HfTi2MoN2 (space group C2); PET-OMAD-S (machine-learned potential) (remark: doubtful: the cell and its end members may not have kept one structure); ΔH_mix relative to Ti3MoN2 (Imm2) and Hf3MoN2 (Imm2): 8.236 meV per atom